Simulation summary

When Mn3SrGe2 [#194] is calculated with r2SCAN, the real part ε1 of the complex permittivity for 633 nm light is 5.3 and the ε2 at 633 nm is 12.
When Ba2Pd6CuGe [C2/m] is calculated with r2SCAN, the real part ε1 of the complex permittivity for 633 nm light is 1.6 and the ε2 at 633 nm is 20.
We ran r2SCAN on Al2CuS4 [#121] and found that its real part ε1 of the complex permittivity for 633 nm light is 2.7 and its ε2 at 633 nm is 1.3.
When Mg3InGa2 [P4/mmm] is calculated with r2SCAN, the real part ε1 of the complex permittivity for 633 nm light is -9.0 and the ε2 at 633 nm is 20.
We ran r2SCAN on Zr5SiSb3 [#193] and found that its real part ε1 of the complex permittivity for 633 nm light is -3.5 and its ε2 at 633 nm is 20.
We ran r2SCAN on Al3Zr2Sc3 [#71] and found that its real part ε1 of the complex permittivity for 633 nm light is -2.7 and its ε2 at 633 nm is 23.
We ran r2SCAN on ZnLa2Ge3 [#25] and found that its real part ε1 of the complex permittivity for 633 nm light is -0.06 and its ε2 at 633 nm is 17.
When Ni8GaB2 [C2/m] is calculated with r2SCAN, the real part ε1 of the complex permittivity for 633 nm light is -7.5 and the ε2 at 633 nm is 18.
We ran r²SCAN+rVV10 on HfPoS [P3m1] and found that its real part ε1 of the complex permittivity for 633 nm light is 1.5 and its ε2 at 633 nm is 4.4.
When RuMgLa2Ca [#123] is calculated with r2SCAN, the real part ε1 of the complex permittivity for 633 nm light is -6.6 and the ε2 at 633 nm is 13.
When SnPd15Mg4 [#123] is calculated with r2SCAN, the real part ε1 of the complex permittivity for 633 nm light is -5.0 and the ε2 at 633 nm is 20.
We ran r2SCAN on Pt2RuLa5 [#12] and found that its real part ε1 of the complex permittivity for 633 nm light is -3.7 and its ε2 at 633 nm is 16.
We ran r2SCAN on Sr3Pd3Cu2 [Cmcm] and found that its real part ε1 of the complex permittivity for 633 nm light is -1.3 and its ε2 at 633 nm is 12.
We ran r²SCAN+rVV10 on Bi8Au2Rh3 [#65] and found that its real part ε1 of the complex permittivity for 633 nm light is -4.4 and its ε2 at 633 nm is 24.
We ran r2SCAN on Ga2PdRhSr [#119] and found that its real part ε1 of the complex permittivity for 633 nm light is -8.9 and its ε2 at 633 nm is 20.
We ran r2SCAN on Pt6RhHf [#123] and found that its real part ε1 of the complex permittivity for 633 nm light is 3.6 and its ε2 at 633 nm is 31.
When InPtScLi [#216] is calculated with r2SCAN, the real part ε1 of the complex permittivity for 633 nm light is 21 and the ε2 at 633 nm is 7.1.
When Ga3NiY [#62] is calculated with r2SCAN, the real part ε1 of the complex permittivity for 633 nm light is 2.5 and the ε2 at 633 nm is 21.
We ran r2SCAN on ZnPdIrSc [#216] and found that its real part ε1 of the complex permittivity for 633 nm light is -7.6 and its ε2 at 633 nm is 15.
When Al4Zn2Y3 [#12] is calculated with r2SCAN, the real part ε1 of the complex permittivity for 633 nm light is 0.80 and the ε2 at 633 nm is 13.
We ran r2SCAN on In3Zn2Sr2 [#63] and found that its real part ε1 of the complex permittivity for 633 nm light is -2.5 and its ε2 at 633 nm is 23.
We ran r2SCAN on Rh8Ba3B6 [#69] and found that its real part ε1 of the complex permittivity for 633 nm light is 3.4 and its ε2 at 633 nm is 18.
When BiGaIn14 [#123] is calculated with r2SCAN, the real part ε1 of the complex permittivity for 633 nm light is -39 and the ε2 at 633 nm is 20.
We ran r2SCAN on SnIn2Ag [#123] and found that its real part ε1 of the complex permittivity for 633 nm light is -40 and its ε2 at 633 nm is 17.